amorphous Al₂O₃ surface at a coverage of 7.2 OH per nm², surface Al atom (bonded to 4 O, and to N of the adsorbate; 1.7 Å below the adsorbate-free surface's top heavy atom) beside intact adsorbed SiH2(NEt2)2, adsorbed at a surface density of 0.45 × 10¹⁴ per cm² by r²SCAN ΔSCF on r²SCAN+rVV10 geometries (remark: its lab check passed, but had no case like this; one small patch, and a learned potential made the glass; the surface is metastable, as it has a lower form; its calibration, in a metal, may not carry over) -> E_B(Al 2p3/2) (adsorbate-free surface E_vac = 0, calibrated to one experimental line) 79.78 eV